Computed values

| compound | symmetry | system | functional | remark | result |
|---|---|---|---|---|---|
| Y2RuIn3 | P63/mmc | (10-10) surface, 15.0 Å film | PBEsol | - | workfunction 3.43 eV |
| rhombohedral AgNi₃PdSn | R3m | - | PET-OMat-S (machine-learned potential) | doubtful: the cell and its end members may not have kept one structure | ΔH_mix relative to AgNi₄Sn (F4̄3m) and AgPd₄Sn (F4̄3m) 4.694 meV per atom |
| Ti3NbSi2 | Fmm2 | - | r2SCAN | - | near-Fermi-level density of states (DOS, window half-width ≈ 0.4 eV) 0.552 states/eV per atom; ΔH_mix relative to Ti₂Si (I4/mcm) and Nb₂Si (I4/mcm) -22.48 meV per atom |
| monoclinic Ag₂Cu₃Al₂ | C2/m | - | MACE-MPA-0 (machine-learned potential) | - | polycrystalline shear modulus in the Voigt-Reuss-Hill approximation 30.24 GPa; Young's modulus E in the Hill approximation 82.95 GPa; VRH Poisson's ratio 0.372; polycrystalline longitudinal sound velocity 4.410 km/s; polycrystalline transverse sound velocity 1.994 km/s; Debye temperature Θ_D from the average sound velocity 275.4 K |
| Hf3ZrC4 | Pm-3m | - | HSE06 | - | near-Fermi-level density of states (DOS, window half-width ≈ 0.4 eV) 0.100 states/eV per atom |
| Y3ZnGa2 | P-3m1 | neutral Y vacancy (next to 7 Ga and 1 Zn), 36-atom cell, from the pure elements | LDA | doubtful: it includes the strain energy of another functional's geometry | formation enthalpy 2.08 eV |
| Mg3Y3Ir2Au | P-62m | (10-10) surface, 19.1 Å film | optB88-vdW | - | workfunction 3.16 eV |
| tetragonal TiNi₄(110) slab | I4/m | 15.9 Å thick film | r2SCAN | - | E_surf 2.66 J/m² |
| LaHfNbN3 | P21/m | (100) surface, 5.6 Å film | HSE06 | - | workfunction 2.67 eV |
| orthorhombic Ag₅In₃ | Cmmm | Au at the Ag position (site 1 of 3), 1 in every 20 substituted | r2SCAN | - | a 8.345 Å; cell parameter along the b axis 8.560 Å; c lattice constant 4.314 Å; avg. dopant–NN distance (12 neighbors) 2.987 Å; lattice volume change on a per-atom basis 0.025 % |
| Heusler ZrPd₂In(110) slab | - | 4.6 Å thick film | PET-OMAD-S (machine-learned potential) | - | E_surf 1.34 J/m² |
| monoclinic Zr₃CoBi(010) slab | P2₁/m | 7.9 Å thick film | PBEsol | - | E_surf 1.74 J/m² |
| tetragonal Pt₉Sn₂Bi | P4/mmm | neutral interstitial C atom, pure-element reservoirs, 24-atom supercell | PET-OMat-S (machine-learned potential) | - | formation enthalpy 2.53 eV |
| Pt5Zn2Al | Pbam | Au substituting for Pt (next to 1 Al, 7 Pt and 4 Zn), 1 in 20 | r²SCAN+SOC | doubtful: it includes the strain energy of another functional's geometry | substitutional energy 0.33 eV |
| tetragonal Ti₂CrAg(110) slab | P4/mmm | 8.5 Å thick film | LDA | - | near-Fermi-level density of states (DOS, window half-width ≈ 0.2 eV) 1.055 states/eV per atom |
| Ga₆Se₅S | - | Bi at the Se position (site 4 of 5) in a sheet, 1 in every 15 substituted | PBEsol | doubtful | workfunction 5.50 eV |
| cubic LaYInGa(110) slab | F4̄3m | 5.3 Å thick film | r2SCAN | - | mean distance to the closest neighbouring atom 3.184 Å; distance between the top and bottom atomic planes of the slab 3.479 Å; minimum atomic pair distance r_min 3.122 Å |
| Fe2Co2Ge | R-3m | (0001) surface, 8.2 Å film | LDA | doubtful: it includes the strain energy of another functional's geometry | E_surf 2.60 J/m² |
| monoclinic Nb₃MoCo₈ | Cm | neutral Co vacancy defect (site 2 of 6), pure-element reservoirs, 36-atom supercell | HSE06 | doubtful: it includes the strain energy of another functional's geometry | formation enthalpy 0.78 eV |
| tetragonal Sr₄SbP₂ | I4̄2d | neutral interstitial Xe atom, pure-element reservoirs, 28-atom supercell | HSE06 | doubtful: it includes the strain energy of another functional's geometry | formation enthalpy 0.01 eV |
| orthorhombic Cu₄Al₇NiO₁₆ | C222₁ | pair arrangement: intermediate | PBEsol | doubtful: the cells may differ in a second way, such as a distortion that only some of them made, so their differences needn't come from the stated change | pair interaction energy (negative = attractive) 0.036 eV |
| tetragonal TaPd | P4/nmm | Li at the Pd position, 1 in every 16 substituted | r²SCAN+SOC | - | substitutional energy 1.39 eV |
| tetragonal MgAgZn₂(100) slab | I4̄m2 | 6.1 Å thick film | MGGAC | - | near-Fermi-level density of states (DOS, window half-width ≈ 0.2 eV) 0.350 states/eV per atom |
| tetragonal Ni₇Ge₂Si(100) slab | I4/mmm | 5.4 Å thick film | HISS | - | theoretical band gap 0.00 eV |